Calculated properties

[PET-OMAD-S (machine-learned potential)] AgGaSeTe (space group I212121): formation energy per atom = -0.30 eV atom⁻¹
[SevenNet-l3i5+D3(BJ) (machine-learned potential)] BaSrLa4Cd2O10 (space group I422, no. 97) (remark: without LO-TO splitting): ω_max(Γ) = 619 cm-1